{"compound": "low-density amorphous InGaZnO₄ (5.53 g/cm³)", "system": "O atom (bonded to 2 In, 1 Ga and 1 Zn at 1.90 to 2.22 Å), defect-free, quenched sample 6", "method": "LAK on r2SCAN geometries", "remark": "such values missed their lab check; a learned potential made the glass", "C_Q(¹⁷O) [MHz]": 2.56}